Simulation summary

calcium magnesium silicide (CaMgSi) (Pnma), temperature: 300 by Boltzmann equation in PET-MAD, on a structure that the potential relaxed and DFT didn't => ratio of coherences' conductivity κ_C to total lattice thermal conductivity at room temperature (Boltzmann equation, machine-learned force field) 4 %, four-phonon scattering fraction for heat-carrying phonons at room temperature (BTE, MLIP) 7 %, cutoff MFP giving half of the total lattice thermal conductivity at room temperature by the BTE with a machine-learned force field 24.0 nm
ScLaSe3 (Pnma), temperature: 300 by Boltzmann equation in PET-MAD, on a structure that the potential relaxed and DFT didn't => ratio of coherences' conductivity κ_C to total lattice thermal conductivity at room temperature (Boltzmann equation, machine-learned force field) 9 %, four-phonon scattering fraction for heat-carrying phonons at room temperature (BTE, MLIP) 10 %, cutoff MFP giving half of the total lattice thermal conductivity at room temperature by the BTE with a machine-learned force field 19.7 nm